* otherwise clean GaP(110) surface, reaction AsHC(CH3)3* → AsH* + H* + CH2C(CH3)2(g) (β-hydride elimination; the group's β H atom goes to a surface P atom that is bonded to its site) at two bonded surface atoms (Ga-AsHC(CH3)3 and P-H), 1.25 nm² supercell: transition-state theory on RPBE//r2SCAN+rVV10 (remark: not checked against measurements; a lower path may exist) log10 of the rate coefficient for crossing the barrier, in s⁻¹, at 400 °C -1.3, log10 of the rate coefficient for crossing the barrier, in s⁻¹, at 550 °C 1.7, log10 of the rate coefficient for crossing the barrier, in s⁻¹, at 700 °C 3.8
* seventh transition state in the aqueous cleavage of the Si-N bond of SiF2-NH in the ring SiF2NH(SiH2NH)2 (a cluster model of silicon nitride) by water (helped by H3PO4), 3 further explicit waters, etchant at 1 mol/L, associative path; at this point: Si-N breaks: ωB97M-V/SMD//B3LYP-D4 Wiberg bond order between the central Si and the leaving N 0.23, IAO partial charge of the central Si 1.95 e, IAO atomic charge on the departing N atom -0.98 e
* F-terminated amorphous HfO<sub>2</sub> (6.7 F nm⁻²), surface O atom (bonded to O and 3 Hf; 4.7 Å below the adsorbate-free surface's top heavy atom; one of 2 alike) beside reacted ClF3 (split into ClF2 (on Hf) and F (on Hf)), at a coverage of 0.84/nm²: PBEsol ΔSCF on r2SCAN+rVV10 geometries (remark: its lab check passed, but had no case like this; one small patch, and a learned potential made the glass; the surface is metastable, as it has a lower form; other products may be lower; less sure, as electrons probably drifted into a level that the hole pulls down) BE(O 1s) relative to E<sub>vac</sub> of the surface prior to adsorption (single-line experimental calibration) 538.15 eV, O 1s BE shift from the substrate signal 2.37 eV
* initially bare monoclinic WO<sub>3</sub> (001) surface at a HF coverage of 0.9 nm⁻², reaction HF(g) → HF(surface, split or whole), 1.08 nm² supercell: RPBE//r2SCAN+rVV10 (remark: not checked against measurements) mean ΔE<sub>rxn</sub> from zero up to this coverage -0.14 eV
* clean Rh(111), band of the antisymmetric deformation of CH3 bonded to three Rh (2 modes per cell) at the reacting site after the step InMe3 → InMe2* + Me*, 1.0 nm² surface cell: PBEsol (remark: such values missed their lab check in r2SCAN+rVV10; the product may have lower forms) intensity-weighted band centre (harmonic) 1202 1/cm
* reaction Ir(cod)(Cp)* → Ir(Cp)* + cod* on Ir(211) precovered with 7.7 O per nm², 1.82 nm² cell, cod: 1,5-cyclooctadiene: harmonic transition-state theory on RPBE//rev-vdW-DF2 (remark: may be too fast, as any rise to the separated fragments isn't counted) log10 k<sub>f</sub>(200 °C) in s⁻¹ -6.1, log10 k<sub>f</sub>(300 °C) in s⁻¹ -2.6, log10 k<sub>f</sub>(400 °C) in s⁻¹ -0.1
* α-cristobalite SiO<sub>2</sub>(101) surface with 4.9 single silanol groups per nm², C atom (bonded to 2 H, N and C; one of 6 alike) of intact adsorbed Al(NEt2)3, at a coverage of 0.61/nm²: HSE06 ΔSCF on r2SCAN+rVV10 geometries (remark: not checked against measurements; at best metastable, as a reacted form is lower) core-level C 1s binding-energy shift (relative to C bonded to 2 H, N and C in gaseous Al(NEt2)3) -0.07 eV
* clean hexagonal La<sub>2</sub>O<sub>3</sub>(0001), ordered monolayer of the thiol C12H26S (R-SH → RS* + H*, R = dodecyl, H* on a surface anion): rev-vdW-DF2 (remark: not checked against measurements; a small difference, which magnifies errors; at one density or more, includes a rearrangement of the surface) ΔE per added molecule (2.99 → 3.74 molecules/nm², ΔE < 0 favorable) -3.5 eV, ΔE per added molecule (3.74 → 4.99 molecules/nm², ΔE < 0 favorable) 0.4 eV